When a C atom (in a molecule with no bond to the surface; bonded to 2 O and C) of intact adsorbed tBuCOOH on OH-terminated α-cristobalite SiO2(101) bearing 4.9 single Si–OH groups per square nanometer (areal coverage of 0.61 per square nanometer) is calculated with r2SCAN on r2SCAN+rVV10 geometries, the Bader charge of C (ground state) is 1.58 e, the Bader charge of C (with the core hole, counting its charge) is 0.49 e and the adsorbate's gain of Bader electrons with the core hole (which overstates the charge transfer) is 0.10.